Simulation summary

r²SCAN+rVV10 gives CaFe(NO)(CN)5·4H2O in P-1, No. 2 an elastic stiffness constant C11 of 30.6 GPa, an elastic stiffness constant C12 of 21.3 GPa, an elastic stiffness constant C13 of 10.0 GPa, an elastic stiffness constant C22 of 52.3 GPa, an elastic stiffness constant C23 of 8.7 GPa and an elastic stiffness constant C33 of 28.0 GPa.

HSE06 predicts that ordered Sr0.5Ca0.5MnO3 in Pmc21, No. 26 has a calculated minimum direct band gap of 2.31 eV.

r²SCAN predicts that MoRu2 in C2/m has a molybdenum electric field gradient (V_zz) of 1.59 ×10²¹ V/m², a Mo quadrupolar asymmetry parameter η_Q of 0.51, a Mo NQCC (absolute value) of 0.846 MHz and a Mo NQR frequency ν_NQR (highest line) of 0.243 MHz.

r²SCAN gives InGa5Al in P4/mmm, No. 123 a plasma frequency of 8.82 eV, a root mean square (RMS) electron velocity on the Fermi surface of 13.0 ×10⁵ m/s, an electrical resistivity times electron MFP of 8.71 ×10⁻¹⁶ Ω m², a minimum unscreened plasma frequency of 7.83 eV, a Drude plasma energy (maximum over directions) of 9.27 eV and a product of bulk resistivity and mean free path (ρ_0λ) along the optimal axis of 7.97 ×10⁻¹⁶ Ω m².

r²SCAN gives Ba3Rh4Ge4 in I-43m an E_f of -0.70 eV per atom.

r²SCAN+U predicts that MgFeAlO4 in P4122 has an aluminum electric field gradient (V_zz) of -0.51 ×10²¹ V/m², an Al quadrupolar asymmetry parameter η_Q of 0.87, an Al NQCC (absolute value) of 1.80 MHz and an Al NQR frequency ν_NQR (highest line) of 0.487 MHz.

r²SCAN gives ZrPd3In2 in P-3m1, No. 164 a per-atom electron population of the occupied In(5p) states of 2.3 and an In 5p-band center vs. E_F (occupied states) of -3.40 eV.

r²SCAN gives MgCu4In in F-43m an average Bader volume per Mg atom of 5.9 Å³, an average Bader volume per Cu atom of 14.8 Å³ and an average Bader volume per In atom of 20.3 Å³.